Simulation summary

## Ga$_{5}$YN$_{6}$ [P3m1]
DFT (PBE) results
m$_{e}$*: 0.16 m0

## Sn$_{4}$S$_{7}$Se [R3m], biaxially strained by -0.8% in the (10$\bar{1}$0) plane
DFT-LDA results
m$_{e}$*: 0.36 m0

## LiNaSiH$_{6}$ [F$\bar{4}$3m]
DFT (PBEsol) results
m$_{e}$*: 0.47 m0

## GaKF$_{4}$ [I$\bar{4}$m2]
SCAN results
m$_{e}$*: 0.66 m0

## MgHg3Ge2Se8 [C2], -0.8% biaxial strain in the (001) plane
PBEsol+D3(BJ) results
m$_{e}$*: 0.05 m0

## Ga3AlN4 [R3m]
DFT (PBE) results
m$_{e}$*: 0.17 m0

## CaSrHf2O6 [Pmm2]
DFT (PBE) results
m$_{e}$*: 0.65 m0

## Ti$_{2}$SnPb$_{3}$O$_{9}$ [Cmmm]
r2SCAN meta-GGA results
remark: doubtful
m$_{e}$*: 1.27 m0

## GaYN$_{2}$ [R$\bar{3}$m]
WC results
m$_{e}$*: 0.41 m0

## B$_{2}$Nb$_{2}$SO$_{7}$ [Cm], biaxially strained by -2% in the (010) plane
DFT (PBE) results
m$_{e}$*: 2.71 m0

## Ge$_{3}$Si$_{3}$N$_{8}$ [R3], shear strain of +4.5% between the [0001] and [11$\bar{2}$0] directions
DFT (PBEsol) results
m$_{e}$*: 0.36 m0

## KLaO2 [R-3m]
DFT-LDA results
m$_{e}$*: 0.77 m0

## Rb2KAsF6 [Fm-3m, cubic]
DFT (PBEsol) results
remark: doubtful
m$_{e}$*: 1.28 m0

## rhombohedral perovskite CsGeI$_{3}$, biaxially strained by -1% in the (11$\bar{2}$0) plane
DFT (PBEsol) results
m$_{e}$*: 0.19 m0

## Y5Al2N7 [R-3m]
RPBE results
remark: doubtful: the gap is so narrow that the bands may be inverted
m$_{e}$*: 0.24 m0

## HgMgAg$_{2}$As$_{2}$S$_{6}$ [P1], +1.5% strain along the [100] axis, no transverse cell relaxation
mBJ results
m$_{e}$*: 0.67 m0

## ZnO [P4$_{2}$/mnm]
DFT (PBE) results
m$_{e}$*: 0.16 m0
experiment: ZnO (wurtzite, P63mc): electron mass = 0.275 m_e (6 K, cyclotron resonance)

## polar orthorhombic ZrO$_{2}$, biaxially strained by +2% in the (001) plane
r2SCAN meta-GGA results
remark: doubtful
m$_{e}$*: 2.34 m0

## Ti$_{2}$HfSr$_{3}$O$_{9}$ [P4/mmm], +1.2% uniaxial deformation along [001]
r²SCAN+rVV10 results
m$_{e}$*: 0.67 m0

## GeSi$_{4}$ [R3m], +3% strain along the [0001] axis, no transverse cell relaxation
GFN1-xTB (tight binding) results
m$_{e}$*: 0.36 m0

## Al$_{4}$TeSe$_{2}$S [P3m1]
PBE+D3(BJ) results
m$_{e}$*: 0.68 m0

## Zr$_{2}$HfSr$_{3}$O$_{9}$ [Cmmm]
r2SCAN meta-GGA results
m$_{e}$*: 0.51 m0

## Al$_{3}$PAs$_{2}$ [P3m1]
DFT-LDA results
m$_{e}$*: 0.31 m0

## TaLaBa$_{2}$O$_{6}$ [Pmm2], pressurized to 2 GPa
mBJ results
remark: doubtful
m$_{e}$*: 1.41 m0

## NbNa$_{3}$O$_{8}$ [I$\bar{4}$2m], (001) plane strained biaxially by +2%, remaining dimensions unchanged
PW91 results
m$_{e}$*: 2.46 m0

## WMo3S6Se2 [Pm]
DFT-LDA results
remark: doubtful
m$_{e}$*: 0.67 m0

## KCaZrTaO6 [F-43m]
RPBE results
m$_{e}$*: 0.48 m0

## Sn$_{2}$Pb$_{4}$Sb$_{2}$O$_{13}$ [Imm2]
DFT (PBEsol) results
m$_{e}$*: 0.28 m0

## Mg3N2O8 [P21/c], +2% uniaxial strain along [001]
DFT (PBE) results
m$_{e}$*: 0.50 m0

## NbS$_{2}$Cl$_{2}$ [C2/m], -2.4% uniaxial deformation along [001]
WC results
remark: doubtful
m$_{e}$*: 1.94 m0

## Pb2Zn2SeSTe2 [P3m1, trigonal]
DFT (PBE) results
m$_{e}$*: 0.33 m0

## Mg5Zn2O7 [I4/mmm], -1.2% uniaxial strain along [001]
DFT (PBE) results
m$_{e}$*: 0.30 m0